DFT results

Compound & Case & Theory & Remark & Result \\
\hline
gas-phase dissociation AlH3(NCMe) → AlH3 + MeCN & NCMe: acetonitrile & ωB97M-V//ωB97X-D3(BJ) & not checked against measurements & 0 K bond dissociation energy 0.85 eV \\
Y-O bond breaking by F⁻(aq) in Y2O3 modeled as an YF2(H2O)-OY(OH)2(H2O) cluster & 3 additional explicit H₂O, etchant at 1 mol L⁻¹, path starting with binding of the new group at the metal center & ωB97M-V/SMD//B3LYP-D4 & this method missed its lab check; includes the metal's uptake of water; the metal may hold too few waters; forms with a further bridge, which can be much lower, were left out & electronic energy of the pre-reaction complex with respect to the separated reactants -154.7 kJ/mol; electronic energy change from the separated reactants to the first transition state (forming the Y-F bond) -135.5 kJ/mol; ΔE_elec(separated reactants → IM1, bond unbroken, new metal-bound group other than H2O) -172.6 kJ/mol; electronic energy change from the isolated reactants to transition state 2 (2 transfers of hydrogen) -108.2 kJ/mol; IM2 electronic energy vs. isolated reactants (non-water ligand added to metal, target bond unbroken) -134.1 kJ/mol; electronic energy of TS3 (Y-O bond cleavage) relative to the separated reactants -120.0 kJ/mol \\